Computed values

Task: estimate the r²SCAN+rVV10 result for a C atom (bonded to 2 H and 2 C; one of 2 alike) of intact adsorbed butanal on amorphous SiO2 after drying, with 1.4 free OH/nm² and exposed, strained Si centers (adsorbed at a surface density of 0.69 × 10¹⁴ per cm²) (remark: one small patch, and a learned potential made the glass; the surface is metastable, as it has a lower form; at best metastable, as a reacted form is lower).
Answer: r(C-H) 1.09 angstrom, shortest C–C bond length 1.46 angstrom, d_max(C–C) 1.56 angstrom and vertical position with respect to the top non-H surface atom prior to adsorption 0.9 angstrom

Task: estimate the r²SCAN+rVV10 result for a C atom (bonded to 3 H and C; one of 3 alike) of intact adsorbed NEt3 on bare Mo(110) (coverage 0.89 per nm²).
Answer: r(C-H) 1.09 angstrom, C–C bond length 1.52 angstrom and vertical position with respect to the top non-H surface atom prior to adsorption 4.3 angstrom

Task: estimate the r²SCAN+rVV10 result for a C atom (bonded to H and 2 C) of intact adsorbed acetylacetone (enol) on hydroxylated (-111) surface of monoclinic HfO2 with 2.3 terminal and 2.3 bridging OH groups per nm² (adsorbed at a surface density of 0.76 × 10¹⁴ per cm²) (remark: at best metastable, as a reacted form is lower; a bond of the surface opens).
Answer: r(C-H) 1.08 angstrom, shortest C–C bond length 1.35 angstrom, d_max(C–C) 1.51 angstrom and vertical position with respect to the top non-H surface atom prior to adsorption 1.8 angstrom

Task: estimate the r²SCAN+rVV10 result for a C atom (bonded to 3 H and C; one of 2 alike) of intact adsorbed GaEt3 on bare α-Al2O3 (0001) substrate (adsorbed at a surface density of 0.73 × 10¹⁴ per cm²) (remark: at best metastable, as a reacted form is lower).
Answer: r(C-H) 1.09 angstrom, C–C bond length 1.54 angstrom and vertical position with respect to the top non-H surface atom prior to adsorption 3.0 angstrom

Task: estimate the r²SCAN+rVV10 result for a C atom (bonded to 3 H and Si; one of 3 alike) of intact adsorbed SiMe3F on Ru(0001) with a quarter monolayer of atomic oxygen adsorbed at hcp hollows in a (2×2) arrangement (adsorbed at a surface density of 0.99 × 10¹⁴ per cm²).
Answer: r(C-H) 1.09 angstrom, r(C-Si) 1.85 angstrom and vertical position with respect to the top non-H surface atom prior to adsorption 2.7 angstrom

Q: What does r²SCAN+rVV10 give for a C atom (bonded to H, N and C, and to Si of the surface; one of 2 alike) of intact adsorbed pyrrole on bare Si(100) slab with p(2×2) dimer buckling (adsorbed at a surface density of 0.85 × 10¹⁴ per cm²)?
A: The r(C-H) is 1.09 angstrom, the r(C-N) is 1.47 angstrom, the C–C bond length is 1.56 angstrom, the length of the C-Si bond to the substrate is 2.00 angstrom and the vertical position with respect to the top non-H surface atom prior to adsorption is 1.5 angstrom.

Q: What does r²SCAN+rVV10 give for a C atom (bonded to H and 2 C, and to Si of the surface) of intact adsorbed MgCp2 on clean NiSi(010) (Pnma setting, b the shortest axis) (adsorbed at a surface density of 0.89 × 10¹⁴ per cm²) (remark: the thin slab distorts; the surface is metastable, as it has a lower form; partly dissociated, with a bond stretched by over 18%; at best metastable, as a reacted form is lower)?
A: The r(C-H) is 1.09 angstrom, the shortest C–C bond length is 1.46 angstrom, the d_max(C–C) is 1.49 angstrom, the length of the C-Si bond to the substrate is 2.00 angstrom and the vertical position with respect to the top non-H surface atom prior to adsorption is 2.0 angstrom.

Q: What does r²SCAN+rVV10 give for a C atom (bonded to H and 2 C, and to Ir of the surface; C-C 1.49 to 1.52 Å, C-surface Ir 2.19 Å) of intact adsorbed RuCp2 on clean Ir(111) (adsorbed at a surface density of 0.98 × 10¹⁴ per cm²) (remark: partly dissociated, with a bond stretched by over 18%; at best metastable, as a reacted form is lower)?
A: The r(C-H) is 1.12 angstrom and the vertical position with respect to the top non-H surface atom prior to adsorption is 2.0 angstrom.

Task: estimate the r²SCAN+rVV10 result for a C atom (bonded to 3 H and N) of intact adsorbed MeNH2 on bare CoSi2(111) slab whose topmost trilayer is Si–Co–Si (adsorbed at a surface density of 0.91 × 10¹⁴ per cm²).
Answer: r(C-H) 1.09 angstrom, r(C-N) 1.49 angstrom and vertical position with respect to the top non-H surface atom prior to adsorption 2.7 angstrom